First-principles data

[hybrid DFT (HSE06)] TlScSiSeS3 (space group #4): computed bandgap = 2.89 eV
[DFT (r2SCAN)] Zr3Ti6SbO20 (space group #1): formation energy per atom = -3.25 eV atom⁻¹
[DFT (r2SCAN)] CsNa2Si17 (space group Fd-3m): mean atomic volume = 20.1 Å³/atom
[r²SCAN+rVV10] AgCuBeSiTe4 (space group I-4), (103) surface: surface energy γ = 0.57 J/m²